Crystal & System & Method & Remark & Arrhenius activation energy of desorption of the gaseous product (250 °C) [eV] & Log10 of the rate constant of desorption of the gaseous product in s⁻¹ (250 °C) \\
\hline
hydroxyl-covered ($\bar{1}$11) face of monoclinic-phase HfO$_{2}$ with 2.3 singly coordinated and 2.3 bridging OH species per nm² & reaction [C6H6N]* + HfCl4 → Cl* + [C6H6N]HfCl3 at a full inhibitor layer of aniline (bound by aniline + OH* → C6H6N* + H2O; 4.6 per nm²), less one molecule per cell,, at a gas pressure of 10 Pa, in a 1.31 nm² simulation cell & transition-state theory on HSE06-D3(BJ)//r²SCAN+rVV10 & not checked against measurements; with estimated vibrations & 1.35 & 6.9 \\